We ran r2SCAN on r2SCAN+rVV10 geometries on a free-standing (110) film of 4 cation layers cut from non-polar orthorhombic (Pbcn) ZrO2 (indexed on a 5.0 × 5.6 × 5.2 Å cell, with 3 H2O taken up on each face per 39 Å² cell) (remark: not checked against measurements) and found that its ΔE_bulk of the parent phase relative to the m-phase (P21/c) is 125.9 meV per cation.
When the H–Ti pair (neutral atoms, isolated) (collision: head-on, energy: CM frame, electronic state: lowest found) is calculated with scalar-relativistic ωB97M-V (remark: not checked against measurements), the r_min at 1000 eV is 0.1412 Å and the r_min at 3000 eV is 0.0678 Å.
We ran r2SCAN+rVV10 on the reaction Si-O + HF → Si-F + H-O of one molecule with one Si-O bond in amorphous SiO2 of low density (at one 1.61 Å bond picked for a low transition state, with the attacked Si bonded to 4 O, and the leaving O to 2 Si at an angle of 125° to the bond, in the product) (remark: the glass is a bond-switching model) and found that its Si–O distance (attacked atom to leaving atom) is 2.94 Å, its internuclear distance r between the attacked silicon and the fluorine of the attacking molecule is 1.58 Å, its separation between the incoming molecule's F and the transferred H is 2.23 Å and its interatomic distance between the departing O and the migrating H is 0.97 Å.
When As on Ge's site in α-GeTe [R3m] is calculated with DD-RSH-CAM (remark: this charge state isn't settled), the shortest As–Te bond length, q = -1 is 2.82 Å and the displacement of As from the lattice site in charge state -1 is 0.13 Å.